DFT results

According to r2SCAN+rVV10, Gd substituting for Ge in α-GeSe has a distance from the Gd atom to its nearest neighbour, Se (charge +1) of 2.89 Å and a displacement of the Gd atom from the lattice site (charge +1) of 0.65 Å.